Calculated properties

| crystal | space group | system | theory | remark | result |
|---|---|---|---|---|---|
| the Al vacancy on Ca-terminated C15 Al2Ca(311) | - | ideal cut, lowest-energy termination | r2SCAN | not checked against measurements; a lower path may exist; this ideal face wouldn't be stable in equilibrium | ν0 across [01̄1] from the Vineyard formula 26 THz; ν_imag at the saddle point (magnitude), across [01̄1] 2.3 THz |
| Rh adatom on the B20 RhSi(100) slab ending in a mixed Rh–Si layer | - | most stable bulk-truncated termination | r2SCAN | not checked against measurements; a lower path may exist | Vineyard attempt frequency (along the slower of two perpendicular surface axes) 5.0 THz; magnitude of the saddle's imaginary frequency (along the slower of two perpendicular surface axes) 2.2 THz |
| single Si vacancy at the Si-terminated RuSi(210) surface (CsCl type) | - | most stable bulk-truncated termination | r2SCAN | not checked against measurements; this ideal face wouldn't be stable in equilibrium | harmonic TST attempt frequency for the [001] hop 9.8 THz; ν_imag at the saddle point (magnitude), along [001] 2.7 THz |
| CoSi (cobalt monosilicide) | P2₁3 | Si vacancy | r2SCAN | not checked against measurements; the vibrations' electronic state is unsure | attempt frequency from Vineyard theory 13 THz |
| the Al vacancy on Al-terminated D513 Cu2Al3(0001) | - | ideal cut | r2SCAN | not checked against measurements; another, rearranged cut of this plane is lower; this ideal face wouldn't be stable in equilibrium | harmonic transition state theory attempt frequency 34 THz; magnitude of the imaginary frequency at the transition state 2.2 THz |
| single Cu adatom on the fcc Cu (210) surface | - | ideal, unreconstructed surface | r2SCAN | not checked against measurements; this ideal face wouldn't be stable in equilibrium | ν0 across [001] from the Vineyard formula 25 THz; ν_imag at the saddle point (magnitude), across [001] 1.9 THz |
| Al adatom on the Al-terminated (111̄) surface of C2/m CuAl | - | top atoms rearranged to the lowest-energy geometry found in the as-cut cell, unit cell with β = 125° | r2SCAN | not checked against measurements; its lowest form is Al vacancy plus 2 × Al adatom; a lower form of the defect may exist; this form of the face wouldn't be stable in equilibrium; the path runs obliquely to this direction | ν0 across [11̄0] from the Vineyard formula 160 THz; ν_imag at the saddle point (magnitude), across [11̄0] 2.6 THz |
| Ru adatom on CsCl-structured RuAl(100) with Al termination | - | most stable bulk-truncated termination | r2SCAN | not checked against measurements; uses lower magnetic states in which it wasn't relaxed | harmonic transition state theory attempt frequency 1.5 THz; magnitude of the imaginary frequency at the transition state 2.7 THz |